Q: What does HSE06 on r²SCAN geometries give for Si (Fd-3m) with Se on 3.12% of the Si sites (1.5×10²¹ cm⁻³) (periodic array of neutral dopants, at the undoped r2SCAN lattice, no spin-orbit coupling) (remark: not checked against measurements; a negative gap means that bands overlap; its carriers are neither clearly free nor bound)?
A: The calculated doped-supercell band gap (filled to empty bands, sampled k-points) is -0.041 eV.